Calculated properties

According to RPBE, an isolated Co adatom on Fe(100) has a shortest adatom–Fe bond length at the saddle point of the hop with the lowest activation energy of 2.21 angstrom, a transition-state height above the clean surface's topmost atom, for the lowest-barrier hop of 1.22 angstrom, a q_Bader at the saddle point of the easiest hop of -0.14 e and an abs(μ_spin) on the adatom (Hirshfeld, easiest-hop saddle) of 2.13 μB.